Compound  Space group  Method  Remark  ΔH_mix relative to TaCo2 (Fd-3m) and TaNi2 (Fd-3m) [meV atom⁻¹]
Ta2Co3Ni  R-3m  mBEEF  doubtful: the cell and its end members may not have kept one structure  11.73
TaCoNi  Imma  EAM (force field)  doubtful: the cell and its end members may not have kept one structure  0.891